r2SCAN with HSE06's shift predicts that a-Si33H28N28C11 (density 2.465 g/cm³) (remark: a learned potential made the glass; this method failed a lab check: refractive index) has a n at 633 nm of 2.116.